formula & symmetry & case & method & remark & pair binding energy (positive when binding is favorable) [eV] \\
\hline
molybdenum & Im$\bar{3}$m & Ti_Mo–P_Mo defect pair, supercell of 108 sites, pair distance 4.46 Å, ideal sites 4.46 Å apart, 2 shared host neighbours & RPBE on rescaled r²SCAN geometries & the same calculation in r2SCAN missed its lab check on indium's pairs in Cu and Ag & -0.021 \\